Simulation summary

| crystal | symmetry | functional | result |
|---|---|---|---|
| Rb₃FeO₃ | C2/m | DFT-HSE06 | max abs(m) in Fe atomic spheres 3.70 Bohr magnetons; max abs(m) in O atomic spheres 0.22 Bohr magnetons |
| MgTi | Pmmn | DFT-r2SCAN | total magnetic moment per atom 0.00 μB/atom |
| TiTaRhAu | P4mm | DFT-r2SCAN | Im ε_inter at ħω = 3 eV 22; Im ε_inter at ħω = 5 eV 11 |
| CaLaAg4Si4 | P4/mmm | DFT-r2SCAN | G-modulus 51.8 GPa; Young's modulus 131 GPa; Poisson ratio 0.26; density 6.18 g cm⁻³; modulus of hydrostatic compression 91.0 GPa; universal anisotropy 0.14 |
| ScRhSb | F-43m | DFT-r2SCAN | Sc 3d orbital occupancy per atom 1.7; barycentre of the filled part of the Sc 3d band referenced to the Fermi energy -1.87 eV; Rh 4d orbital occupancy per atom 8.5; barycentre of the filled part of the Rh 4d band referenced to the Fermi energy -2.33 eV; Sb 5s orbital occupancy per atom 1.6; barycentre of the filled part of the Sb 5s band referenced to the Fermi energy -9.68 eV |
| BaPtSi₃ | I4mm | DFT-r2SCAN | absorption cross section per unit volume of a small sphere in water from 400 to 700 nm 15 μm²/μm³; absorption cross section per unit volume of a small sphere in water from 700 to 1350 nm 5.4 μm²/μm³ |
| KCu2F5 | C2/c | DFT-r2SCAN | density of states effective mass for electrons 13 m₀; N_c at room temperature 1.2e+21 per cm³; energy separation to the next conduction band of the same spin 0.05 eV; hole mass 18 m₀; m_h* (DOS) 14 m₀; valence band effective density of states N_v at room temperature 1.3e+21 per cm³ |
| TaON | C2/m | DFT-r2SCAN | m_e* 1.20 m₀ |
| MnIr4Ga3 | Pmmm | DFT-r2SCAN | Ga 4p orbital occupancy per atom 2.2; barycentre of the filled part of the Ga 4p band referenced to the Fermi energy -5.24 eV |
| CaLa5Sn3 | P63/mcm | DFT-r2SCAN | first-neighbor distance r(La–Sn) 3.27 Å; nearest-neighbour Ca–Ca distance 3.48 Å; nearest-neighbour La–La distance 3.48 Å |
| Pb₂O₃ | Cmcm | r2SCAN+rVV10 | m_e* 0.53 m₀ |
| CsUF₅ | Imma | DFT-HSE06 | calculated smallest direct gap 3.74 eV |